Simulation summary

According to LAK ΔSCF on r²SCAN geometries, a Ga atom (with a share of the trapped electrons; neighbours O at 1.82, 1.88 and 1.93 Å; nearest metal Ga at 2.44 Å; 5.41 Å from the defect) at interstitial H (charge -1; as a hydroxyl; nearest metals Ga at 2.4 Å, Zn at 2.5 Å, Zn at 2.7 Å, Ga at 3.2 Å and Ga at 3.2 Å) in non-crystalline Ga-Zn oxide of metal composition Ga:Zn = 2:1 (remark: not checked against measurements; a learned potential made the glass; metals trap two of the electrons; without the cell's charged background, about 0.2 eV higher per unit of positive charge) has a Ga 2p BE shift vs. mean Ga BE of the defect-free film of -0.83 eV.